Simulation summary

At the DFT-PBEsol level, Ti substituted on the Sc site at the Al<sub>3</sub>Sc (L1₂) Σ11 (113)[1-10] symmetric tilt boundary (solute coverage 0.9 atoms/nm²) (remark: not checked against measurements) shows a segregation energy from the same sort of site in bulk Al3Sc (negative if bound) (most stable site) of -0.18 eV.